{"formula": "HfIn₂", "sg": "I4₁/amd, no. 141", "xc": "DFT (PBEsol)", "C33 [GPa]": 152.3, "C44 [GPa]": 50.39, "isotropic Poisson ratio (VRH)": 0.286, "isotropic aggregate V_P [km/s]": 3.864, "transverse elastic wave velocity in the polycrystal [km/s]": 2.116, "elastic-constant Debye temperature T_D [K]": 253.7}
{"formula": "MgCdSeTe", "sg": "R3m, no. 160", "case": "(112̄0) surface plane, film thickness 6.6 Å", "xc": "HISS+SOC", "calculated band-gap energy [eV]": 2.91}
{"formula": "Ti₇As₂S₂", "sg": "Imm2, no. 44", "case": "V_S[0] defect, supercell size: 33 atoms", "xc": "r2SCAN meta-GGA", "DOS within ~0.4 eV of E_F [states/eV per atom]": 0.721}
{"formula": "Cd₄HgZn₃Se₈", "sg": "Cm, no. 8", "case": "V_Se[0] defect (site 5 of 8), supercell size: 32 atoms", "xc": "r2SCAN meta-GGA", "average outward breathing displacement of the defect's nearest neighbours [angstrom]": -0.054, "greatest distance moved by any host atom [angstrom]": 0.951}
{"formula": "PdFe₅Pt", "sg": "Cm, no. 8", "xc": "r2SCAN meta-GGA", "net magnetic moment μ [μB per atom]": 2.18}
{"formula": "In₂GaAl₄As₇", "sg": "R3m, no. 160", "case": "V_In[0] defect (site 1 of 2), supercell size: 42 atoms", "xc": "r2SCAN meta-GGA", "average outward breathing displacement of the defect's nearest neighbours [angstrom]": -0.303, "greatest distance moved by any host atom [angstrom]": 0.434}
{"formula": "SrNi₂In₂", "sg": "C2/m, no. 12", "case": "(110) surface plane, film thickness 11.4 Å", "xc": "DFT-LDA", "DOS within ~0.2 eV of E_F [states/eV per atom]": 0.715}
{"formula": "Ti₂Pt₉In", "sg": "P4/mmm, no. 123", "case": "V_Pt[0] defect (site 3 of 4), supercell size: 24 atoms", "xc": "DFT (PBEsol)", "DOS within ~0.4 eV of E_F [states/eV per atom]": 0.441}
{"formula": "La₂NiGa₁₀", "sg": "I4/mmm, no. 139", "case": "V_Ga[0] defect (site 3 of 4), supercell size: 26 atoms, reference: pure elements", "xc": "HSE06 hybrid DFT", "remark": "doubtful: it includes the strain energy of another functional's geometry", "energy of formation [eV]": 0.69}
{"formula": "Ti3W3Al2C4", "sg": "P3m1", "case": "neutral W vacancy (site 2 of 3), 48-atom cell", "xc": "r2SCAN meta-GGA", "average outward breathing displacement of the defect's nearest neighbours [angstrom]": -0.063, "greatest distance moved by any host atom [angstrom]": 0.118}
{"formula": "HfTa₄C₅", "sg": "I4/m, no. 87", "xc": "r²SCAN+SOC", "remark": "doubtful: it includes the strain energy of another functional's geometry", "heat of formation [eV atom⁻¹]": -0.83}
{"formula": "Ta2Co3", "sg": "Fdd2", "xc": "HSE06 hybrid DFT", "remark": "doubtful: it includes the strain energy of another functional's geometry", "heat of formation [eV atom⁻¹]": 0.21}
{"formula": "Pt₈AgAu", "sg": "P2/m, no. 10", "xc": "PET-OMat-S (machine-learned potential)", "heat of formation [eV atom⁻¹]": -0.01}
{"formula": "LaCuGe₂", "sg": "Cmcm, no. 63", "xc": "DFT (PBEsol)", "DOS within ~0.2 eV of E_F [states/eV per atom]": 0.273}
{"formula": "MgZrN2", "case": "(001) film, about 11 Å thick ({11-20} on the underlying hexagonal axes)", "xc": "DFT (PBEsol)", "calculated band-gap energy [eV]": 1.68}
{"formula": "LaAuZn₂Ge", "sg": "I4mm, no. 107", "xc": "PET-OMat-S (machine-learned potential)", "remark": "without LO-TO splitting", "highest optical phonon frequency at Γ [cm^-1]": 194}
{"formula": "SnSi₃C₂Ge₂", "sg": "Fmm2, no. 42", "xc": "MS2", "remark": "doubtful", "DOS within ~0.4 eV of E_F [states/eV per atom]": 0.220}
{"formula": "GaAl₂BAs₄", "sg": "R3m, no. 160", "case": "V_Al[0] defect (site 1 of 2), supercell size: 32 atoms", "xc": "DFT-LDA", "remark": "doubtful", "net spin magnetization integrated over the cell [μ_B]": 1.018}
{"formula": "Sn₇GeTe₈", "sg": "Cm, no. 8", "xc": "rev-vdW-DF2", "mean Sn–neighbor distance (3 nearest neighbors) [angstrom]": 3.020, "mean Ge–neighbor distance (3 nearest neighbors) [angstrom]": 2.818}
{"formula": "LuAlF₆", "sg": "Fm3̄m, no. 225", "xc": "DFT (PBEsol)", "isotropic aggregate V_P [km/s]": 6.192, "transverse elastic wave velocity in the polycrystal [km/s]": 3.238, "elastic-constant Debye temperature T_D [K]": 434.0}
{"formula": "SrO2", "case": "(100) film, about 10 Å thick, with S for the outermost O", "xc": "r2SCAN meta-GGA", "E_vac − E_VBM [eV]": 5.48}
{"formula": "Hf₄Ni₄Al₂SbAs", "sg": "I4̄, no. 82", "xc": "HSE06 hybrid DFT", "D_calc [g/cm^3]": 9.616, "mean NN distance [angstrom]": 2.533, "unit-cell parameter a [angstrom]": 5.911, "cell length c [angstrom]": 11.86, "mean Sb–neighbor distance (4 nearest neighbors) [angstrom]": 2.582, "mean As–neighbor distance (4 nearest neighbors) [angstrom]": 2.529}
{"formula": "Rb₅Cl₄I", "sg": "C2/m, no. 12", "case": "(010) surface plane, film thickness 9.4 Å", "xc": "DFT (PBEsol)", "E_vac − E_VBM [eV]": 5.28}
{"formula": "CsCaSbCl₆", "sg": "P312, no. 149", "case": "(112̄0) surface plane, film thickness 3.5 Å", "xc": "BLYP", "calculated band-gap energy [eV]": 2.60}
{"formula": "A15 Mo", "case": "(001) surface plane, film thickness 10.6 Å", "xc": "r²SCAN+SOC", "γ_surf [J/m^2]": 3.04, "expt.": "Mo (phase not stated): mean surface energy 2.63 J/m² (at melting point, in vacuum, zero creep)"}
{"formula": "V₅S₈", "sg": "C2/m, no. 12", "case": "Zn_S defect (site 2 of 3), substituted fraction x = 1/16", "xc": "r2SCAN meta-GGA", "remark": "doubtful: the cells may be in different spin or electronic states, so their differences needn't come from the stated change", "net spin magnetization integrated over the cell [μ_B]": 9.999, "largest local magnetic moment (spin contribution) [μ_B]": 1.858}
{"formula": "Sr₂Ca₂S₃O", "sg": "Imm2, no. 44", "xc": "r2SCAN meta-GGA", "remark": "doubtful: the cell and its end members may not have kept one structure", "energy of mixing ΔE_mix (reference states: SrCaO₂ and SrCaS₂, both in space group I41/amd) [meV per atom]": 117.8}
{"formula": "NiZnGa", "sg": "P42/mmc", "xc": "DFT (PBEsol)", "C33 [GPa]": 257.5, "C44 [GPa]": 58.64, "isotropic Poisson ratio (VRH)": 0.298}
{"formula": "IrPt3", "sg": "Pm-3m", "case": "(311) surface, 11.7 Å film", "xc": "r2SCAN meta-GGA", "DOS within ~0.2 eV of E_F [states/eV per atom]": 1.351}
{"formula": "BaSi2", "sg": "P4332", "case": "(001) surface, 11.7 Å film", "xc": "HSE06 hybrid DFT", "calculated band-gap energy [eV]": 0.00, "expt.": "bulk BaSi2 (orthorhombic BaSi2 type, Pnma): band gap 1.3 eV (300 K, indirect)"}
{"formula": "Cu6InSn", "sg": "P-6m2", "case": "(11-20) surface, 13.6 Å film", "xc": "HISS", "calculated band-gap energy [eV]": 0.00}
{"formula": "Ti₂AgAl₃", "sg": "Cmmm, no. 65", "xc": "HSE06 hybrid DFT", "remark": "doubtful: it includes the strain energy of another functional's geometry", "heat of formation [eV atom⁻¹]": -0.36}